At the G₀W₀@r2SCAN + r2SCAN relaxation energies level, the Taᵢ defect in α-silicon nitride (remark: a lower state may be missing; spin-orbit coupling matters here, and is left out; less sure for a partly filled d or f shell; the host's gap may be too narrow; not converged with the cell's size; not checked against measurements) shows a (+2/+1) CTL above the VBM of 3.05 eV, a (+1/-1) CTL above the VBM of 5.02 eV and a (-1/-2) CTL above the VBM of 5.56 eV. At the rev-vdW-DF2 level, S_Ti defect in a free-standing TiS₃ monolayer (remark: such values missed their lab check) shows a (0/-1) CTL above the VBM of 1.21 eV, a (0/-1) CTL below the CBM of -0.91 eV and a (0/-1) charge transition level relative to the vacuum level of -4.37 eV. According to r2SCAN+rVV10 + spin-orbit coupling, Se_Sn in free-standing puckered monolayer SnSe (remark: the same atoms are lower as another defect; one charge is never the lowest in HSE06 (negative U); such values missed their lab check) has a (+1/0) CTL above the VBM of -0.11 eV, a (+1/0) CTL below the CBM of 1.41 eV and a (+1/0) charge transition level relative to the vacuum level of -4.75 eV. At the DD-r2SCAN level, the W_Zr defect in monoclinic zirconia (total magnetic moment 0 μB for q = +2 and 1 μB for q = +1) shows a (+2/+1) CTL above the VBM of 3.23 eV and a (+2/+1) CTL below the CBM of 2.78 eV.